Cs2TlMg2Br7 (I4/mmm) by r²SCAN+rVV10 → distance to the next valence band 0.00 eV
Sc5Mg2Ni2Pd (P4/mbm) by r²SCAN → permittivity at 633 nm (ε1) -5.4, permittivity at 633 nm (ε2) 14
Fe3Co3Ga2 (Pmmm) by r²SCAN → magnetisation 1.50 T, spin polarisation at Fermi level -12 %
BiAlIrO6 (P-31c) by HSE → theoretical least direct gap 0.69 eV
NaCuCrCl6 (C2) by r²SCAN+U → energy above hull 28 meV/atom, density 2.87 g/cm³
CoSn6Sb (C2/m) by r²SCAN → nearest neighbours (Co–Sn) 2.49 Å, nearest neighbours (Sn–Sn) 2.91 Å, nearest neighbours (Sn–Sb) 2.97 Å
NbNi12Sn3 (P4/mmm) by r²SCAN → states at Fermi level with spin-orbit coupling 0.23 per eV per atom
pachnolite (NaCaAlF6·H2O) by r²SCAN shifted to the HSE06 gap → refractive index at long wavelengths 1.42, electronic permittivity 2.01, refractive index at 589 nm 1.42, birefringence at long wavelengths 0.017, birefringence at 589 nm 0.017, Abbe number 120; vs expt.: refractive index = 1.413 (pachnolite, single crystal, at 589 nm, optically anisotropic), size of the birefringence = 0.009 (pachnolite, single crystal, at 589 nm)